First-principles data

crystal; symmetry; method; remark; reciprocal of the direction-averaged inverse hole effective mass [m₀]
NaCu2VS4; P-42m; TM; doubtful; 0.840